First-principles data

| crystal | functional | remark | shortest bond from adsorbate Co to surface Co [Å] | shortest bond from adsorbate H to surface Co [Å] | longest Co-P bond length within the adsorbate [Å] | longest F-P bond length within the adsorbate [Å] | Co-H bond length within the adsorbate [Å] |
|---|---|---|---|---|---|---|---|
| CoH(PF3)3* on Co(0001) | rev-vdW-DF2 | some starts fell apart, so it may be short-lived | 2.50 | 1.77 | 2.08 | 1.60 | 1.72 |